DFT results

MoSi2-type Zr2Pd (#139) by DFT (r2SCAN) => K0 130 GPa
Ca2MgZn6 (#164) by DFT (r2SCAN) => K0 52 GPa
MnNiP2 (#26) by DFT (r2SCAN) => K0 92 GPa
RhPtGe2 (#31) by DFT (r2SCAN) => K0 172 GPa
Sr3InAlO6 (#167) by DFT (r2SCAN) => K0 123 GPa
LaScZnGa (#216) by DFT (r2SCAN) => K0 65 GPa
MgNiPtO4 (#74) by r2SCAN+U => K0 168 GPa
Nb2Ni3Al (P63/mmc) by DFT (r2SCAN) => K0 197 GPa
erbium monosulfide (#225) by DFT (r2SCAN) => K0 110 GPa; vs experiment: bulk modulus 101.5 GPa (isothermal, static compression)
LaY4Al5 (#123) by DFT (r2SCAN) => K0 62 GPa
Ti3TaN (#221) by DFT (r2SCAN) => K0 188 GPa
Zr4PN2S (#187) by DFT (r2SCAN) => K0 185 GPa
ZrNbMn4 (#160) by DFT (r2SCAN) => K0 87 GPa
AuInS2 (P63/mmc) by DFT (r2SCAN) => K0 69 GPa
Ti2CoIr2AgAl2 (P-4m2) by DFT (r2SCAN) => K0 195 GPa
vanadium oxydifluoride (#1) by r2SCAN+U => K0 30 GPa
Sr10Bi4O3 (#139) by r2SCAN+rVV10 => K0 40 GPa
Ba2V3F12 (#2) by r2SCAN+U => K0 57 GPa
La3Ag2Al4 (#12) by DFT (r2SCAN) => K0 62 GPa
YZrPt2 (#38) by DFT (r2SCAN) => K0 140 GPa
Sr3SnS4 (#25) by r2SCAN+rVV10 => K0 52 GPa
cubic barium zirconate (#221) by DFT (r2SCAN) => K0 163 GPa
RbNa2AsS4 (I-42m) by r2SCAN+rVV10 => K0 25 GPa
CaCo2GeN (Cmcm) by DFT (r2SCAN) => K0 125 GPa